DFT results

We ran r2SCAN+rVV10 on LaBi2O4Cl (No. 123) and found that its formation energy is -2.2 eV atom⁻¹.
When Sc4Zn (No. 12) (wavelength: 633, thickness: 10) is calculated with PBEsol, from the optical spectrum, the plasma frequency of the Drude term is 2.28 eV.
When BaFe(PO4)F2 (No. 14) is calculated with Boltzmann equation in r2SCAN+U (remark: without scattering by spins), the κ_lat anisotropy (most conductive over least conductive direction) at T = 300 K calculated with r2SCAN+U is 1.81, the lattice thermal conductivity along the least conductive direction at 300 K (r2SCAN+U) is 1.39 W m-1 K-1 and the r2SCAN+U BTE lattice thermal conductivity κ_lat at 300 K, averaged over x, y and z is 1.90 W m-1 K-1.
When CuCdAlTe3 (No. 9) is calculated with HSE06, the theoretical VBM–CBM gap is 1.7 eV.
When BaSrY4O8 (No. 26) is calculated with r2SCAN, the theoretical minimum direct band gap is 4.00 eV.
When PbZr2O6 (No. 162) is calculated with HSE06 with independent particles, at long wavelengths, the static birefringence Δn (HSE06, IPA) is 0.120 and the static refractive index (HSE06, independent-particle approximation) is 2.15.
When wurtzite-derived ZnSiN2 is calculated with HSE06, the theoretical VBM–CBM gap is 4.9 eV.
We ran r2SCAN+rVV10 on a (102)-oriented MgCd2ZnS4 surface (No. 82) and found that its γ_surf is 0.7 J/m2.
We ran r2SCAN on Sc2Co3Cu (No. 166) and found that its G-modulus is 53 GPa and its tensile modulus is 141 GPa.
When SrGaGe (No. 194) is calculated with rev-vdW-DF2, the cell volume per atom is 25 Å³/atom.
We ran the Boltzmann equation for a metal (on r2SCAN's electron-phonon coupling, with PBEsol's spin-orbit correction) on Pt2PdSi (No. 12) (spin-orbit: if heavy) and found that its phonon-limited electrical resistivity at 300 K is 32.36 micro-ohm cm, its phonon-limited resistivity at 300 K along the most conductive direction (r2SCAN, with any spin-orbit correction) is 25.76 micro-ohm cm, its ρ_max/ρ_min over directions (r2SCAN, SOC-corrected where applicable) is 1.54, its electron mean free path λ at 300 K (r2SCAN, with any SOC correction) is 15.3 nm, its Drude momentum relaxation time of electrons at 300 K in r2SCAN, with any spin-orbit coupling correction included is 33.6 fs and its electrical resistivity of a square nanowire 8 nm wide at 300 K (r2SCAN, with any SOC correction) is 89.2 micro-ohm cm.
When a (010)-oriented FeB surface (No. 63) is calculated with r2SCAN, the work function Φ is 4.4 eV. As measured, FeB (Pnma) has a work function of 3.6 eV.
When CuMg2GaTe4 (No. 121) is calculated with r2SCAN, the G-modulus is 18 GPa and the tensile modulus is 48 GPa.
When NaCuO2 (No. 12) is calculated with Meep, on r2SCAN+U with the gap of HSE06, the WGP ER (λ = 365 nm) is 2.8 dB and the wire grid polarizer transmission (365 nm) is 91 %.
We ran linear response in r2SCAN on ZrRhCu (No. 62) and found that its electron-phonon coupling strength is 0.45.
When Ca4CdTl3 (No. 139) is calculated with r2SCAN, the ρ is 6.48 g/cm3, the energy above the lowest-energy combination of other phases is 0 meV atom⁻¹, the cohesive energy is 2.46 eV atom⁻¹ and the electronic density of states at the Fermi level N(E_F) is 0.47 per eV per atom.